Computed values

1. wurtzite AlN (space group P63mc), Zn on Al's site next to Zr on Al's site, charge -1, spin 1/2, about Cs symmetry, nucleus: Al with 4 N at 1.86 to 1.91 Å, 3.32 Å from the atom with the most spin, mean of 2 alike: HSE06 hybrid DFT (remark: the isotropic part lacks core polarization) ²⁷Al isotropic hyperfine coupling constant 11.6 MHz, ²⁷Al dipolar hyperfine coupling b (A∥ = a_iso + 2b) 1.17 MHz